Calculated properties

Calculations on Cu2 O2 Pb1 [C2/c] with r2SCAN yield a formation energy per atom of -0.79 eV atom⁻¹. Calculations on a (211)-oriented surface of Al8 Fe4 Sc1 [I4/mmm] with r2SCAN yield a surface formation energy of 1.96 J m-2.